DFT results

Within LDA on PBEsol geometries, randomly placed Si atoms on Al sites in NiAl (Pm-3m, cubic) (defect-to-lattice-site ratio 6.1:100, corresponding to 12% of the aluminum positions) is found to have a g(EF), electronic density of states per atom at the Fermi level of 0.37 states/(eV atom).